MgZrN2 (#141), vacancy: N | r2SCAN, with the LDA for the positron | positron lifetime in the perfect crystal: 129 ps | share of the positron within 2 Å of the missing N: 23 %
SrNi4Sn2 (I4/mcm) | r2SCAN, with the LDA for the positron | positron lifetime in the perfect crystal: 149.7 ps
Zr4PtCu (I422) | r2SCAN, with the LDA for the positron | positron lifetime in the perfect crystal: 147 ps
SrNb2O4 (Pbcm) | r2SCAN, with the LDA for the positron | positron lifetime in the perfect crystal: 184 ps